Simulation summary

With r2SCAN, we obtain for PdAgAuAl in P4mm a real part of the dielectric function at 633 nm of -15 and an Im(ε) at 633 nm of 7.6.
With r2SCAN, we obtain for Mg2PdCuGe2 in Ibam a real part of the dielectric function at 633 nm of -8.0 and an Im(ε) at 633 nm of 7.6.
With r2SCAN, we obtain for half-Heusler MnIrSb in F-43m, cubic a real part of the dielectric function at 633 nm of 8.0 and an Im(ε) at 633 nm of 13.
Calculations on MnZn6 in Fm-3m, cubic with r2SCAN yield a real part of the dielectric function at 633 nm of -10 and an Im(ε) at 633 nm of 29.
Calculations on TaNbZn2 in P4/mmm, tetragonal with r2SCAN yield a real part of the dielectric function at 633 nm of 2.7 and an Im(ε) at 633 nm of 17.
With r2SCAN, we obtain for La2MgCoSn in P4/mmm, tetragonal a real part of the dielectric function at 633 nm of 0.37 and an Im(ε) at 633 nm of 14.
With r2SCAN, we obtain for Nb8W in I4/mmm, tetragonal a real part of the dielectric function at 633 nm of -2.3 and an Im(ε) at 633 nm of 21.
With r2SCAN, we obtain for Ca4Cu3Ga in Pmm2, orthorhombic a real part of the dielectric function at 633 nm of -9.0 and an Im(ε) at 633 nm of 8.6.
Calculations on Ni2ZnAl2 in P-3m1, trigonal with r2SCAN yield a real part of the dielectric function at 633 nm of -3.9 and an Im(ε) at 633 nm of 11.
Calculations on Pt4GaSb in P4/mmm, tetragonal with r2SCAN yield a real part of the dielectric function at 633 nm of -5.6 and an Im(ε) at 633 nm of 17.
Calculations on NaPd3Sn2 in P6mm with r2SCAN yield a real part of the dielectric function at 633 nm of -7.6 and an Im(ε) at 633 nm of 14.
With r2SCAN, we obtain for LaSc2Fe in P4/mmm, tetragonal a real part of the dielectric function at 633 nm of -6.7 and an Im(ε) at 633 nm of 20.
Calculations on La2YAs3 in P-3m1 with r2SCAN+rVV10 yield a real part of the dielectric function at 633 nm of 8.5 and an Im(ε) at 633 nm of 9.5.
With r2SCAN, we obtain for LaCoZnGa2 in P4/mmm, tetragonal a real part of the dielectric function at 633 nm of 5.8 and an Im(ε) at 633 nm of 20.
With r2SCAN, we obtain for Sr3Pd2Ga4 in C2/m, monoclinic a real part of the dielectric function at 633 nm of -10 and an Im(ε) at 633 nm of 9.6.
Calculations on Sr2Pt3ZnSi4 in P-4m2, tetragonal with r2SCAN yield a real part of the dielectric function at 633 nm of -8.0 and an Im(ε) at 633 nm of 13.
With r2SCAN, we obtain for BaIrAsF in P4/nmm, tetragonal a real part of the dielectric function at 633 nm of 7.4 and an Im(ε) at 633 nm of 4.0.
With r2SCAN, we obtain for MgTi4GaC2 in P-6m2, hexagonal a real part of the dielectric function at 633 nm of 3.8 and an Im(ε) at 633 nm of 16.
With r2SCAN+rVV10, we obtain for Tl2PtI5 in Fmmm, orthorhombic a real part of the dielectric function at 633 nm of 7.1 and an Im(ε) at 633 nm of 3.0.
With r2SCAN, we obtain for Y3Au5 in P-62m a real part of the dielectric function at 633 nm of -2.7 and an Im(ε) at 633 nm of 8.8.
With r2SCAN, we obtain for TaPd14Cu in P4/mmm, tetragonal a real part of the dielectric function at 633 nm of -12 and an Im(ε) at 633 nm of 23.
With r2SCAN, we obtain for Pd2InSn in Imma, orthorhombic a real part of the dielectric function at 633 nm of -2.7 and an Im(ε) at 633 nm of 24.
Calculations on PdAu2Ga6 in Immm, orthorhombic with r2SCAN yield a real part of the dielectric function at 633 nm of -8.3 and an Im(ε) at 633 nm of 15.
Calculations on NiV2Se4 in C2/m, monoclinic with r2SCAN yield a real part of the dielectric function at 633 nm of 6.5 and an Im(ε) at 633 nm of 11.